Calculated properties

compound; case; method; remark; result
α-cristobalite SiO2(101) with 4.9 single silanols per nm²; band of the torsion of OH bonded to Si (one mode per cell) at the reacting site after the step O-MoCl4* + SiH4 → O-MoHCl3* + SiH3Cl (earlier: MoCl5 binds at O-H and loses Cl as HCl), 1.6 nm² cell; DFT (PBEsol); "not checked against measurements; the product may have lower forms"; IR intensity per cell with the field normal to the surface 2.7 km/mol
Si(111) slab with H atoms on the remaining surface sites; band of the antisymmetric Si-H stretch of SiH3 bonded to Si (4 modes per cell) at the reacting site after the step Si2H6(g) → SiH3* + SiH3* (at two neighbouring top atoms (bare Si and bare Si)), 1.2 nm² supercell; r2SCAN+rVV10; "not checked against measurements; the product may have lower forms"; IR intensity per cell with the field normal to the surface 1.3 km/mol
hydroxylated α-Al2O3(0001), with 15.3 bridging OH per nm²; "band of the antisymmetric Si-C stretch of CH3 bonded to Si (mixed with the rock of CH3 bonded to Si; one mode per cell) at the reacting site after the step O-H* + SiMe2(NMe2)2 → O-SiMe2(NMe2)* + HNMe2, 1.4 nm² cell"; DFT (PBEsol); "not checked against measurements; the product may have lower forms; rough, from few k-points"; IR band intensity per simulation cell (sum over both field directions parallel to the surface) 8.4 km/mol